First-principles data

- SrCd2As2 (P-3m1): r2SCAN+rVV10 net magnetic moment 0.00 μB/atom
- Li2Ag2Sn (R-3m): r²SCAN net magnetic moment 0.00 μB/atom
- Sc2Ta4O2Se11 (P-1): r2SCAN+rVV10 net magnetic moment 0.00 μB/atom
- Ta4NiB (P4/mcc): r²SCAN net magnetic moment 0.00 μB/atom
- rock-salt SnSb (#225): GGA-PBEsol net magnetic moment 0.00 μB/atom
- ReSi₂CN₃ (#160): r2SCAN+rVV10 net magnetic moment 0.00 μB/atom
- Y₂Zn₁₇ (#166): r²SCAN net magnetic moment 0.00 μB/atom
- ScZr₃Ni₂ (#65): r²SCAN (remark: the magnetic order is undecided) net magnetic moment 0.05 μB/atom
- Y₂SiBr (#166): r²SCAN net magnetic moment 0.00 μB/atom
- Li₃Zn (#164): LDA net magnetic moment 0.00 μB/atom
- Mn₄BeB₄ (#71): r²SCAN net magnetic moment 1.01 μB/atom
- NaTaN₂ (#166): r2SCAN+rVV10 net magnetic moment 0.00 μB/atom
- KB₂F₇ (#8): r2SCAN+rVV10 net magnetic moment 0.00 μB/atom
- chalcopyrite CdSiAs₂: r2SCAN+rVV10 net magnetic moment 0.00 μB/atom
- Rb4WRe2O12 (P-3): r²SCAN net magnetic moment 0.00 μB/atom
- CsUO₃Cl (#11): r²SCAN net magnetic moment 0.00 μB/atom
- Na₃Li₂ReO₆ (#12): r²SCAN net magnetic moment 0.00 μB/atom
- ordered Na₀.₅Li₀.₅N₃ (#81): r²SCAN net magnetic moment 0.00 μB/atom
- Na₅Si(PO₄)₃ (#155): r²SCAN net magnetic moment 0.00 μB/atom
- Li2PbBi2 (I4mm): r2SCAN+rVV10 net magnetic moment 0.00 μB/atom
- Cs₂P₃ (#69): r2SCAN+rVV10 net magnetic moment 0.00 μB/atom
- Lu4Nb3VO16 (P1): r2SCAN+rVV10 net magnetic moment 0.00 μB/atom
- SrGa2Al6 (P4/mmm): r2SCAN+rVV10 net magnetic moment 0.00 μB/atom
- NaGeAsTe₃ (#156): r2SCAN+rVV10 net magnetic moment 0.00 μB/atom
- Tl₂ZnBr₄ (#4): r²SCAN net magnetic moment 0.00 μB/atom
- CuBe2BS4 (Pc): r²SCAN net magnetic moment 0.00 μB/atom
- Sb2SeCl (R-3m): r2SCAN+rVV10 net magnetic moment 0.00 μB/atom
- K2PtH6 (Fm-3m): r2SCANh net magnetic moment 0.00 μB/atom
- Ta₃Ni₄P₄ (#6): r²SCAN net magnetic moment 0.00 μB/atom
- Hg3O2(NO3)2 (R-3m): r2SCAN+rVV10 net magnetic moment 0.00 μB/atom
- Ca₂PBr (#166): r²SCAN net magnetic moment 0.00 μB/atom
- SrTiN₂ (#129): HSE06 net magnetic moment 0.00 μB/atom